{"formula": "silver", "case": "-1.5% biaxial strain parallel to (111)", "xc": "DFT-LDA", "resistivity–mean free path product in the basal plane [10⁻¹⁶ Ω m²]": 8.415, "ρλ product along [001] [10⁻¹⁶ Ω m²]": 8.577}
{"formula": "Ta2Ru", "sg": "No. 164", "xc": "r2SCAN-L", "E_form [eV atom⁻¹]": -0.3}
{"formula": "La3AuGa2", "sg": "No. 123", "xc": "r2SCAN+D3(BJ)-ATM", "average volume per atom [Å3/atom]": 26}
{"formula": "HfZr2Cu", "sg": "No. 123", "xc": "rMS-RPBEl", "E_form [eV atom⁻¹]": -0.1}
{"formula": "NiPtAg2O4", "sg": "No. 10", "case": "ε = +3% along [010], all other strain components zero", "xc": "DFT (PBEsol)", "remark": "without LO-TO splitting", "ω_max(Γ) [1/cm]": 662}
{"formula": "Cs2NiO2", "sg": "No. 139", "xc": "BEEF-vdW", "highest spin moment of any atom [Bohr magnetons]": 1.201}
{"formula": "Ga3B2As4Sb", "sg": "R3m", "xc": "MGGAC", "calculated minimum direct band gap [eV]": 0.738}
{"formula": "Zn3RhGa2", "sg": "Immm", "xc": "HSE06 hybrid DFT", "lowest zone-centre optic mode frequency (negative when imaginary) [1/cm]": 47.45}
{"formula": "Ti3V2CrN6", "sg": "C2/m", "xc": "r2SCAN meta-GGA", "average volume per atom [Å3/atom]": 9}
{"formula": "YV2Sn2", "sg": "No. 139", "xc": "r2SCAN meta-GGA", "calculated density [g/cc]": 6.838, "⟨d_NN⟩ [Å]": 2.784, "lattice parameter along the a axis [Å]": 4.042, "c lattice constant [Å]": 12.73, "Sn-site bond length averaged over the 5 nearest neighbours [Å]": 2.713}
{"formula": "HfSSe", "sg": "P3m1", "case": "-4.5% biaxial strain in the (0001) plane, other dimensions held", "xc": "r2SCAN+D3(BJ)", "energy difference ΔE with respect to the unstrained lattice [meV/atom]": 56.24, "avg. in-plane stress (+ = tension) [GPa]": -9.157}
{"formula": "BaCaZnTe3", "sg": "No. 63", "case": "[001], [100] shear strain component = +6.75%", "xc": "r2SCAN meta-GGA", "low-frequency dielectric constant": 14}
{"formula": "GaGeIO6", "sg": "No. 149", "xc": "r2SCAN meta-GGA", "E_form [eV atom⁻¹]": -0.9}
{"formula": "Pt7In", "sg": "No. 225", "xc": "HSEsol+SOC", "average volume per atom [Å3/atom]": 15}
{"formula": "VIrO4", "sg": "No. 65", "xc": "r2SCAN meta-GGA", "net magnetization [Bohr magnetons per atom]": 0.1}
{"formula": "PdAu2Zn", "sg": "No. 119", "case": "using the NiAu2Zn cell parameters", "xc": "DFT-LDA", "DOS within ~0.2 eV of E_F [states/eV per atom]": 0.246, "mean carrier speed at the Fermi energy [10⁵ m/s]": 10.80}